Simulation summary

According to r2SCAN, TiW (No. 227) has a mean linear CTE at 300 K of 4.6 ppm/K, an average linear thermal expansion coefficient between 300 and 1000 K of 4.6 ppm/K, a mean linear CTE at 300 K (full QHA) of 4.7 ppm/K, a thermal expansivity due to electrons of -0.2 ppm/K, a mean Gruneisen coefficient γ(300 K) of 1.05 and a thermal pressure coefficient at 300 K of 2.6 MPa/K.